DFT results

r²SCAN+rVV10 predicts that amorphous Zr₀.₅Bi₀.₂₈Ti₀.₂₂Ox (remark: a learned potential made the glass) has a vibrational specific heat (harmonic, T = 500 K) of 0.445 J/(g K) and a vibrational specific heat (harmonic, T = 600 K) of 0.459 J/(g K). r²SCAN+rVV10 predicts that amorphous Ga₀.₃₇Mg₀.₂₉In₀.₂₈Sn₀.₀₆Ox (remark: a learned potential made the glass) has a vibrational specific heat (harmonic, T = 500 K) of 0.564 J/(g K) and a vibrational specific heat (harmonic, T = 600 K) of 0.583 J/(g K). r²SCAN+rVV10 gives amorphous Si₀.₅₇Al₀.₁₆Mg₀.₁₆Sr₀.₁₁Ox (remark: a learned potential made the glass) a vibrational specific heat (harmonic, T = 500 K) of 0.894 J/(g K) and a vibrational specific heat (harmonic, T = 600 K) of 0.946 J/(g K). r²SCAN+rVV10 predicts that amorphous As–Sb–Se (5 at.% As, 60 at.% Sb and 35 at.% Se) (remark: a learned potential made the glass) has a vibrational specific heat (harmonic, T = 500 K) of 0.236 J/(g K) and a vibrational specific heat (harmonic, T = 600 K) of 0.237 J/(g K). DFT (r2SCAN) gives amorphous Fe–Ni–Si–P (67 at.% Fe, 5 at.% Ni, 10 at.% Si and 18 at.% P) (remark: a learned potential made the glass) a vibrational specific heat (harmonic, T = 100 K) of 0.251 J/(g K), a vibrational specific heat (harmonic, T = 150 K) of 0.350 J/(g K), a vibrational specific heat (harmonic, T = 200 K) of 0.405 J/(g K), a vibrational specific heat (harmonic, T = 250 K) of 0.438 J/(g K), a vibrational specific heat (harmonic, T = 300 K) of 0.458 J/(g K) and a vibrational specific heat (harmonic, T = 400 K) of 0.480 J/(g K). r²SCAN+rVV10 gives amorphous Zr₀.₄₈Ta₀.₂₉Al₀.₁₈Si₀.₀₅Ox (remark: a learned potential made the glass) a vibrational specific heat (harmonic, T = 100 K) of 0.158 J/(g K), a vibrational specific heat (harmonic, T = 150 K) of 0.245 J/(g K), a vibrational specific heat (harmonic, T = 200 K) of 0.315 J/(g K), a vibrational specific heat (harmonic, T = 250 K) of 0.368 J/(g K), a vibrational specific heat (harmonic, T = 300 K) of 0.408 J/(g K) and a vibrational specific heat (harmonic, T = 400 K) of 0.461 J/(g K). r²SCAN+rVV10 gives amorphous silicon oxynitride (SiO₁.₂₈₆N₀.₄₇₆) (remark: a learned potential made the glass) a vibrational specific heat (harmonic, T = 100 K) of 0.221 J/(g K), a vibrational specific heat (harmonic, T = 150 K) of 0.373 J/(g K), a vibrational specific heat (harmonic, T = 200 K) of 0.506 J/(g K), a vibrational specific heat (harmonic, T = 250 K) of 0.620 J/(g K), a vibrational specific heat (harmonic, T = 300 K) of 0.717 J/(g K) and a vibrational specific heat (harmonic, T = 400 K) of 0.865 J/(g K). r²SCAN+rVV10 predicts that amorphous BCH (atomic ratio B:C:H = 7:74:19, mass density 2.886 g cm⁻³) (remark: a learned potential made the glass; the glass is under strong stress) has a vibrational specific heat (harmonic, T = 500 K) of 1.35 J/(g K) and a vibrational specific heat (harmonic, T = 600 K) of 1.57 J/(g K). r²SCAN+rVV10 predicts that amorphous lanthanum yttrium aluminum oxynitride (La₀.₅₄Y₀.₂₄Al₀.₂₂O₀.₆₂₉N₀.₅₈₁) (remark: a learned potential made the glass) has a vibrational specific heat (harmonic, T = 500 K) of 0.419 J/(g K) and a vibrational specific heat (harmonic, T = 600 K) of 0.430 J/(g K). r²SCAN+rVV10 gives amorphous hafnium aluminum oxynitride (Hf₀.₅₃Al₀.₄₇O₁.₂₈₄N₀.₃₂₁) (remark: a learned potential made the glass) a vibrational specific heat (harmonic, T = 100 K) of 0.128 J/(g K), a vibrational specific heat (harmonic, T = 150 K) of 0.200 J/(g K), a vibrational specific heat (harmonic, T = 200 K) of 0.261 J/(g K), a vibrational specific heat (harmonic, T = 250 K) of 0.310 J/(g K), a vibrational specific heat (harmonic, T = 300 K) of 0.347 J/(g K) and a vibrational specific heat (harmonic, T = 400 K) of 0.396 J/(g K). r²SCAN+rVV10 predicts that amorphous In–Se (13 at.% In and 87 at.% Se) (remark: a learned potential made the glass) has a vibrational specific heat (harmonic, T = 500 K) of 0.294 J/(g K) and a vibrational specific heat (harmonic, T = 600 K) of 0.295 J/(g K). r²SCAN+rVV10 gives amorphous silicon aluminum oxynitride (Si₀.₇₅Al₀.₂₅O₀.₃₇₁N₁.₀₀₃) (remark: a learned potential made the glass) a vibrational specific heat (harmonic, T = 100 K) of 0.182 J/(g K), a vibrational specific heat (harmonic, T = 150 K) of 0.339 J/(g K), a vibrational specific heat (harmonic, T = 200 K) of 0.483 J/(g K), a vibrational specific heat (harmonic, T = 250 K) of 0.608 J/(g K), a vibrational specific heat (harmonic, T = 300 K) of 0.712 J/(g K) and a vibrational specific heat (harmonic, T = 400 K) of 0.868 J/(g K). r²SCAN+rVV10 predicts that amorphous Ge–Si–Se (26 at.% Ge, 5 at.% Si and 69 at.% Se) (remark: a learned potential made the glass) has a vibrational specific heat (harmonic, T = 500 K) of 0.325 J/(g K) and a vibrational specific heat (harmonic, T = 600 K) of 0.328 J/(g K). r²SCAN+rVV10 gives amorphous Sn42Si24Zr20In14 oxide (remark: a learned potential made the glass) a vibrational specific heat (harmonic, T = 100 K) of 0.172 J/(g K), a vibrational specific heat (harmonic, T = 150 K) of 0.262 J/(g K), a vibrational specific heat (harmonic, T = 200 K) of 0.333 J/(g K), a vibrational specific heat (harmonic, T = 250 K) of 0.388 J/(g K), a vibrational specific heat (harmonic, T = 300 K) of 0.430 J/(g K) and a vibrational specific heat (harmonic, T = 400 K) of 0.487 J/(g K). r²SCAN+rVV10 gives amorphous Si81Al12Y7 oxynitride with 66% N (remark: a learned potential made the glass) a vibrational specific heat (harmonic, T = 100 K) of 0.185 J/(g K), a vibrational specific heat (harmonic, T = 150 K) of 0.328 J/(g K), a vibrational specific heat (harmonic, T = 200 K) of 0.457 J/(g K), a vibrational specific heat (harmonic, T = 250 K) of 0.568 J/(g K), a vibrational specific heat (harmonic, T = 300 K) of 0.662 J/(g K) and a vibrational specific heat (harmonic, T = 400 K) of 0.801 J/(g K). r²SCAN+rVV10 predicts that amorphous silicon calcium oxynitride (Si₀.₅₃Ca₀.₄₇O₀.₈₁₃N₀.₄₇₈) (remark: a learned potential made the glass) has a vibrational specific heat (harmonic, T = 500 K) of 0.892 J/(g K) and a vibrational specific heat (harmonic, T = 600 K) of 0.937 J/(g K). r²SCAN+rVV10 gives amorphous Zn54Sn46 oxide (remark: a learned potential made the glass) a vibrational specific heat (harmonic, T = 100 K) of 0.187 J/(g K), a vibrational specific heat (harmonic, T = 150 K) of 0.273 J/(g K), a vibrational specific heat (harmonic, T = 200 K) of 0.338 J/(g K), a vibrational specific heat (harmonic, T = 250 K) of 0.387 J/(g K), a vibrational specific heat (harmonic, T = 300 K) of 0.421 J/(g K) and a vibrational specific heat (harmonic, T = 400 K) of 0.465 J/(g K). r²SCAN+rVV10 gives amorphous Ga53Zn33W14 oxide (remark: a learned potential made the glass) a vibrational specific heat (harmonic, T = 100 K) of 0.199 J/(g K), a vibrational specific heat (harmonic, T = 150 K) of 0.286 J/(g K), a vibrational specific heat (harmonic, T = 200 K) of 0.352 J/(g K), a vibrational specific heat (harmonic, T = 250 K) of 0.402 J/(g K), a vibrational specific heat (harmonic, T = 300 K) of 0.439 J/(g K) and a vibrational specific heat (harmonic, T = 400 K) of 0.488 J/(g K). r²SCAN+rVV10 predicts that amorphous In58Ge23Mg19 oxide (remark: a learned potential made the glass) has a vibrational specific heat (harmonic, T = 500 K) of 0.501 J/(g K) and a vibrational specific heat (harmonic, T = 600 K) of 0.518 J/(g K). r²SCAN+rVV10 predicts that non-crystalline Si0.143C0.857:H (37 at.% H, ρ = 2.378 g/cm³) (remark: a learned potential made the glass; the glass is under strong stress) has a vibrational specific heat (harmonic, T = 500 K) of 1.42 J/(g K) and a vibrational specific heat (harmonic, T = 600 K) of 1.62 J/(g K). r²SCAN+rVV10 gives amorphous In₂O₃-SnO₂-ZnO (16.7 mol% ZnO and 14.1 mol% SnO₂, balance In₂O₃) (remark: a learned potential made the glass) a vibrational specific heat (harmonic, T = 100 K) of 0.168 J/(g K), a vibrational specific heat (harmonic, T = 150 K) of 0.243 J/(g K), a vibrational specific heat (harmonic, T = 200 K) of 0.300 J/(g K), a vibrational specific heat (harmonic, T = 250 K) of 0.340 J/(g K), a vibrational specific heat (harmonic, T = 300 K) of 0.369 J/(g K) and a vibrational specific heat (harmonic, T = 400 K) of 0.404 J/(g K). r²SCAN+rVV10 predicts that amorphous Si oxynitride with 25% N (remark: a learned potential made the glass; the cells have voids) has a vibrational specific heat (harmonic, T = 100 K) of 0.228 J/(g K), a vibrational specific heat (harmonic, T = 150 K) of 0.378 J/(g K), a vibrational specific heat (harmonic, T = 200 K) of 0.510 J/(g K), a vibrational specific heat (harmonic, T = 250 K) of 0.623 J/(g K), a vibrational specific heat (harmonic, T = 300 K) of 0.719 J/(g K) and a vibrational specific heat (harmonic, T = 400 K) of 0.866 J/(g K). DFT (r2SCAN) gives amorphous Mo–W–B–N (44 at.% Mo, 6 at.% W, 40 at.% B and 10 at.% N) (remark: a learned potential made the glass) a vibrational specific heat (harmonic, T = 100 K) of 0.140 J/(g K), a vibrational specific heat (harmonic, T = 150 K) of 0.206 J/(g K), a vibrational specific heat (harmonic, T = 200 K) of 0.256 J/(g K), a vibrational specific heat (harmonic, T = 250 K) of 0.293 J/(g K), a vibrational specific heat (harmonic, T = 300 K) of 0.321 J/(g K) and a vibrational specific heat (harmonic, T = 400 K) of 0.357 J/(g K). r²SCAN+rVV10 predicts that amorphous HfSiTaOx (Hf:Si:Ta = 85:10:5) (remark: a learned potential made the glass) has a vibrational specific heat (harmonic, T = 500 K) of 0.339 J/(g K) and a vibrational specific heat (harmonic, T = 600 K) of 0.352 J/(g K). r²SCAN+rVV10 gives amorphous La₀.₆₉Zr₀.₃₁Ox (remark: a learned potential made the glass) a vibrational specific heat (harmonic, T = 100 K) of 0.176 J/(g K), a vibrational specific heat (harmonic, T = 150 K) of 0.252 J/(g K), a vibrational specific heat (harmonic, T = 200 K) of 0.304 J/(g K), a vibrational specific heat (harmonic, T = 250 K) of 0.340 J/(g K), a vibrational specific heat (harmonic, T = 300 K) of 0.364 J/(g K) and a vibrational specific heat (harmonic, T = 400 K) of 0.393 J/(g K). r²SCAN+rVV10 gives amorphous Zn₀.₅₃Sn₀.₃Si₀.₁₇Ox (remark: a learned potential made the glass) a vibrational specific heat (harmonic, T = 100 K) of 0.205 J/(g K), a vibrational specific heat (harmonic, T = 150 K) of 0.297 J/(g K), a vibrational specific heat (harmonic, T = 200 K) of 0.369 J/(g K), a vibrational specific heat (harmonic, T = 250 K) of 0.423 J/(g K), a vibrational specific heat (harmonic, T = 300 K) of 0.464 J/(g K) and a vibrational specific heat (harmonic, T = 400 K) of 0.518 J/(g K). r²SCAN+rVV10 predicts that amorphous TiLaNbOx (Ti:La:Nb = 79:13:8) (remark: a learned potential made the glass) has a vibrational specific heat (harmonic, T = 100 K) of 0.217 J/(g K), a vibrational specific heat (harmonic, T = 150 K) of 0.345 J/(g K), a vibrational specific heat (harmonic, T = 200 K) of 0.447 J/(g K), a vibrational specific heat (harmonic, T = 250 K) of 0.523 J/(g K), a vibrational specific heat (harmonic, T = 300 K) of 0.579 J/(g K) and a vibrational specific heat (harmonic, T = 400 K) of 0.651 J/(g K). r²SCAN+rVV10 predicts that amorphous As–Te–Se (31 at.% As, 50 at.% Te and 19 at.% Se) (remark: a learned potential made the glass) has a vibrational specific heat (harmonic, T = 500 K) of 0.241 J/(g K) and a vibrational specific heat (harmonic, T = 600 K) of 0.242 J/(g K). DFT (r2SCAN) gives amorphous W–Y–Al–Ta (51 at.% W, 20 at.% Y, 17 at.% Al and 12 at.% Ta) (remark: a learned potential made the glass; some cells are partly ordered) a vibrational specific heat (harmonic, T = 500 K) of 0.177 J/(g K) and a vibrational specific heat (harmonic, T = 600 K) of 0.178 J/(g K). DFT (r2SCAN) gives amorphous Fe–W–B (55 at.% Fe, 13 at.% W and 32 at.% B) (remark: a learned potential made the glass) a vibrational specific heat (harmonic, T = 500 K) of 0.397 J/(g K) and a vibrational specific heat (harmonic, T = 600 K) of 0.406 J/(g K). r²SCAN+rVV10 gives amorphous Al85La15 oxide (remark: a learned potential made the glass) a vibrational specific heat (harmonic, T = 500 K) of 0.778 J/(g K) and a vibrational specific heat (harmonic, T = 600 K) of 0.816 J/(g K). DFT (r2SCAN) gives amorphous Co–Si–B (64 at.% Co, 10 at.% Si and 26 at.% B) (remark: a learned potential made the glass) a vibrational specific heat (harmonic, T = 100 K) of 0.217 J/(g K), a vibrational specific heat (harmonic, T = 150 K) of 0.324 J/(g K), a vibrational specific heat (harmonic, T = 200 K) of 0.395 J/(g K), a vibrational specific heat (harmonic, T = 250 K) of 0.442 J/(g K), a vibrational specific heat (harmonic, T = 300 K) of 0.474 J/(g K) and a vibrational specific heat (harmonic, T = 400 K) of 0.512 J/(g K).